The point defect Mn$_{\mathrm{Zr}}$ in baddeleyite (O$_{2}$Zr) (most favourable atomic arrangement for each defect charge) was studied in DD-r²SCAN (remark: the supercell may bias an open shell's anisotropy; not checked against measurements), where its biaxial strain coefficient of the formation energy, (001) plane, tensile strain positive, charge state q = 0 equals 194 meV/% and its dE_f/dε (uniaxial stress ∥ [100], tensile ε > 0, q = 0) equals 26 meV/%.
Within hybrid DFT (HSE06), Mg on Hf's site next to a vacancy of O in HfO2 (Pca21) (in its lowest form at each charge) (remark: the supercell may bias an open shell's anisotropy; not checked against measurements) is found to have a change in formation energy per unit tensile biaxial strain in the (001) plane for charge state -1 with the Fermi level at the valence band maximum of 32 meV/% and a formation energy strain slope, uniaxial tension ∥ [100], q = -1, E$_{F}$ − E$_{VBM}$ = 0 of 39 meV/%.
The point defect As$_{\mathrm{Al}}$ in corundum (Al$_{2}$O$_{3}$) (most favourable atomic arrangement for each defect charge) was studied in hybrid DFT (HSE06) (remark: the supercell may bias an open shell's anisotropy; not checked against measurements), where its change in formation energy per unit tensile biaxial strain in the (001) plane for charge state -1 with the Fermi level at the valence band maximum equals -485 meV/% and its formation energy strain slope, uniaxial tension ∥ [100], q = -1, E$_{F}$ − E$_{VBM}$ = 0 equals -170 meV/%.
The point defect Cu$_{\mathrm{In}}$ in cubic In$_{2}$O$_{3}$ (most favourable atomic arrangement for each defect charge) was studied in DFT (r2SCAN) (remark: the supercell may bias an open shell's anisotropy; not checked against measurements), where its biaxial strain coefficient of the formation energy, (001) plane, tensile strain positive, charge state q = 0 equals 88 meV/%, its strain derivative of the defect formation energy for uniaxial stress along [110] (tensile strain positive), charge state 0, minimum over defect orientations equals 23 meV/% and its dE_f/dε for uniaxial stress ∥ [110] (ε > 0 in tension, q = 0, max. over orientations) equals 37 meV/%.
Within DD-r²SCAN, Re on Si's site in α-quartz SiO2 (P3221) (in its lowest form at each charge) (remark: the supercell may bias an open shell's anisotropy; not checked against measurements) is found to have a change in formation energy per unit tensile biaxial strain in the (001) plane for charge state +1 with the Fermi level at the valence band maximum of -9 meV/%, a dE_f/dε for uniaxial stress ∥ [100] (ε > 0 in tension, q = +1, E$_{F}$ = E$_{VBM}$, min. over orientations) of -14 meV/% and a strain coefficient of the formation energy (tension positive) for uniaxial loading along [100] with free lateral relaxation, most positive over orientations, charge +1, Fermi level at E$_{V}$ of 17 meV/%.
Within DD-r²SCAN, the Al$_{\mathrm{Si}}$-O$_{\mathrm{i}}$ associate in beta-N$_{4}$Si$_{3}$ (most favourable atomic arrangement for each defect charge) (remark: the supercell may bias an open shell's anisotropy; not checked against measurements) is found to have a biaxial strain coefficient of the formation energy, (001) plane, tensile strain positive, charge state q = 0 of -155 meV/%, a strain derivative of the defect formation energy for uniaxial stress along [100] (tensile strain positive), charge state 0, minimum over defect orientations of -48 meV/% and a dE_f/dε for uniaxial stress ∥ [100] (ε > 0 in tension, q = 0, max. over orientations) of -38 meV/%.
The point defect N$_{\mathrm{O}}$ in β-Ga$_{2}$O$_{3}$ (most favourable atomic arrangement for each defect charge) was studied in DD-r²SCAN (remark: the supercell may bias an open shell's anisotropy; not checked against measurements), where its biaxial strain coefficient of the formation energy, (001) plane, tensile strain positive, charge state q = 0 equals -69 meV/% and its dE_f/dε (uniaxial stress ∥ [100], tensile ε > 0, q = 0) equals -19 meV/%.
Within HSEsol, the point defect La$_{\mathrm{Zr}}$ in O$_{4}$SiZr (I4$_{1}$/amd) (most favourable atomic arrangement for each defect charge) (remark: the supercell may bias an open shell's anisotropy; not checked against measurements) is found to have a change in formation energy per unit tensile biaxial strain in the (001) plane for charge state +1 with the Fermi level at the valence band maximum of -310 meV/%, a dE_f/dε for uniaxial stress ∥ [100] (ε > 0 in tension, q = +1, E$_{F}$ = E$_{VBM}$, min. over orientations) of -151 meV/% and a strain coefficient of the formation energy (tension positive) for uniaxial loading along [100] with free lateral relaxation, most positive over orientations, charge +1, Fermi level at E$_{V}$ of -142 meV/%.
The Hf$_{\mathrm{In}}$-V$_{\mathrm{In}}$ associate in GaInO$_{4}$Zn (P2/m) (ordered cations, ground-state configuration in each charge state) was studied in DD-r²SCAN (remark: the supercell may bias an open shell's anisotropy; not checked against measurements), where its change in formation energy per unit tensile biaxial strain in the (001) plane for charge state -1 with the Fermi level at the valence band maximum equals 34 meV/% and its formation energy strain slope, uniaxial tension ∥ [100], q = -1, E$_{F}$ − E$_{VBM}$ = 0 equals 25 meV/%.
Within DD-r²SCAN, the Al$_{\mathrm{Zr}}$-N$_{\mathrm{O}}$ associate in ordered Hf$_{0.5}$Zr$_{0.5}$O$_{2}$ (Pc) (ordered alloy, ground-state structure in each charge state) (remark: the supercell may bias an open shell's anisotropy; not checked against measurements) is found to have a change in formation energy per unit tensile biaxial strain in the (001) plane for charge state -1 with the Fermi level at the valence band maximum of 46 meV/% and a formation energy strain slope, uniaxial tension ∥ [100], q = -1, E$_{F}$ − E$_{VBM}$ = 0 of 6 meV/%.
The point defect Fe$_{\mathrm{Mg}}$ in B1 MgO (most favourable atomic arrangement for each defect charge) was studied in DFT (r2SCAN) (remark: the supercell may bias an open shell's anisotropy; not checked against measurements), where its lower bound over defect orientations of the formation energy change per unit tensile biaxial strain in the (001) plane, defect charge 0 equals -52 meV/%, its (dE_f/dε_∥)_max over orientations, (001) biaxial strain, tension positive, q = 0 equals -12 meV/%, its strain derivative of the defect formation energy for uniaxial stress along [110] (tensile strain positive), charge state 0, minimum over defect orientations equals -25 meV/% and its dE_f/dε for uniaxial stress ∥ [110] (ε > 0 in tension, q = 0, max. over orientations) equals -6 meV/%.
The Ga$_{\mathrm{Sn}}$-V$_{\mathrm{O}}$ associate in rutile O$_{2}$Sn (most favourable atomic arrangement for each defect charge) was studied in HSEsol (remark: the supercell may bias an open shell's anisotropy; not checked against measurements), where its change in formation energy per unit tensile biaxial strain in the (001) plane for charge state +2 with the Fermi level at the valence band maximum equals 60 meV/%, its dE_f/dε for uniaxial stress ∥ [100] (ε > 0 in tension, q = +2, E$_{F}$ = E$_{VBM}$, min. over orientations) equals 9 meV/% and its strain coefficient of the formation energy (tension positive) for uniaxial loading along [100] with free lateral relaxation, most positive over orientations, charge +2, Fermi level at E$_{V}$ equals 14 meV/%.
Within DD-r²SCAN, vanadium (V, which isn't a vacancy) on La's site in hexagonal La2O3 (P-3m1) (in its lowest form at each charge) (remark: the supercell may bias an open shell's anisotropy; not checked against measurements) is found to have a biaxial strain coefficient of the formation energy, (001) plane, tensile strain positive, charge state q = 0 of 174 meV/% and a dE_f/dε (uniaxial stress ∥ [100], tensile ε > 0, q = 0) of 34 meV/%.